| Crystal | Space group | Case | Theory | Average volume per atom [Å^3/atom] |
|---|---|---|---|---|
| AlInPAs | Pmm2 | - | optB88-vdW | 25 |
| PbSiAs2 | R3m | 6 GPa | PET-MAD-S 1.6+D3(BJ) (machine-learned potential) | 23 |
| aluminum phosphide (AlP) | P-6m2 | - | GFN1-xTB (tight binding) | 18 |
| Al2AsSb | P3m1 | - | DFT (PBE) | 27 |